Computed values

O_i in a-InGaZnO$_4$, at a site where it rests at charge 0 as a peroxide ion, with O bonded to Ga at 1.94 Å, In at 2.21 Å, and O bonded to In at 2.10 Å, Zn at 2.17 Å, Fermi level at the conduction band minimum, against ½O2
functional: r²SCAN
remark: a learned potential made the glass; not checked against measurements, and a related check on crystals missed; one site in one model
formation energy (charge 0): 0.84 eV
formation energy (charge -2): -1.29 eV

amorphous SiO2 with 4.1 OH per nm², reaction O-H* + Ru(dmpd)2 → O-Ru(dmpd)* + Hdmpd (Ru(dmpd)2 = bis(2,4-dimethylpentadienyl)ruthenium) at a full inhibitor layer of bis(dimethylamino)dimethylsilane (bound by SiMe2(NMe2)2 + H* → SiC4H12N* + C2H7N; 2.1 per nm²), less one molecule per cell,, 1.45 nm² cell, gas at 10 Pa
functional: transition-state theory on r2SCAN+rVV10
remark: not checked against measurements; one patch of a glass that a learned potential made; the reference layer relaxed to a lower form; the slab has a lower form; with estimated vibrations
Arrhenius activation energy of the reaction from the adsorbed state (250 °C): 1.21 eV
log10 of the prefactor of the reaction from the adsorbed state in s⁻¹ (250 °C): 13.8
log10 of the rate constant of the reaction from the adsorbed state in s⁻¹ (250 °C): 2.2
log10 of the reverse rate constant in s⁻¹ (250 °C): 4.6
Arrhenius activation energy of desorption of the gaseous product (250 °C): 1.41 eV
log10 of the prefactor of desorption of the gaseous product in s⁻¹ (250 °C): 19.7